With DFT (r2SCAN), we obtain for BP (F-43m) with Ge on 1.56% of the B sites (6.7×10²⁰ cm⁻³) (periodic array of neutral dopants, at the undoped r2SCAN lattice) (remark: not checked against measurements) a shift of the Fermi level relative to the conduction band edge due to spin-orbit coupling (rigid-band undoped host, same electron count) of 0.000 eV.
Calculations on a ferromagnetic Ni(100) slab with one Sn-for-Ni substitution 1.7 Å below the surface with rev-vdW-DF2 yield a vertical position of Sn above the clean surface's outermost atoms of -1.60 Å, an off-site displacement of Sn of 0.09 Å, a shortest Sn–Ni distance of 2.52 Å, an AIM atomic charge q_Sn of 0.62 e, a ΔM_slab of -3.0 μ_B and a maximum host-atom displacement Δr_max of 0.19 Å.